Pd₂CaAs₂ (#129) | r2SCAN | absorption cross section per particle volume (C_abs/V) for a small sphere immersed in water, 400 to 700 nm 31 μm²/μm³ | absorption cross section per particle volume (C_abs/V) for a small sphere immersed in water, 700 to 1350 nm 4.8 μm²/μm³
CdS (P42/mnm) | r²SCAN+rVV10 | mass per unit volume 4.57 g/cm³; vs lab value: CdS (hexagonal, P63mc): density 4.83 g/cm³ (293 K)
PaFe₂MgO₆ (#146) | r²SCAN+U | hole effective mass mh* in the (001) plane 9.3 m₀ | hole effective mass along c 18 m₀
AlGa₂Cu₉ (#123) | r2SCAN | interband imaginary permittivity ε″ at 0.5 eV 46 | interband imaginary permittivity ε″ at 0.75 eV 11 | interband imaginary permittivity ε″ at 1 eV 4.2 | interband imaginary permittivity ε″ at 1.25 eV 2.5 | interband imaginary permittivity ε″ at 1.5 eV 2.7 | interband imaginary permittivity ε″ at 2 eV 7.4
Zn₁₁RhHf (#12) | r2SCAN | interband imaginary permittivity ε″ at 3 eV 19 | interband imaginary permittivity ε″ at 5 eV 7.8
MnCo2CuN (P4/mmm) | r2SCAN | Mn 3d PDOS at EF (states/eV/Mn atom) 0.41 | Co 3d PDOS at EF (states/eV/Co atom) 0.92 | Cu 3d PDOS at EF (states/eV/Cu atom) 0.16 | N 2p PDOS at EF (states/eV/N atom) 0.21
Bi₃YBa₄O₁₂ (#229) | r2SCAN | atomic volume 16 Å³ per atom
Au₄Pd₇Sc (#2) | r2SCAN | Bader partial charge averaged over Sc sites 1.69 e | Bader partial charge averaged over Pd sites -0.14 e | Bader partial charge averaged over Au sites -0.18 e
Al₅PdSr (#123) | r2SCAN | per-atom electron population of the occupied Pd(4d) states 9.3 | centroid of the occupied Pd 4d PDOS (EF = 0) -4.60 eV | per-atom electron population of the occupied Al(3p) states 2.2 | centroid of the occupied Al 3p PDOS (EF = 0) -2.98 eV
half-Heusler BiPdLa | r²SCAN+rVV10 | Bader partial charge averaged over La sites 1.53 e | Bader partial charge averaged over Pd sites -0.88 e | Bader partial charge averaged over Bi sites -0.64 e
C4H4AgN3O2 (Pca21) | r²SCAN+rVV10 | hole effective mass along the a axis 13 m₀ | b-axis hole effective mass 28 m₀
LaPt2Sb2 (P21/m) | r2SCAN | Bader partial charge averaged over La sites 1.65 e | Bader partial charge averaged over Pt sites -1.11 e | Bader partial charge averaged over Sb sites 0.29 e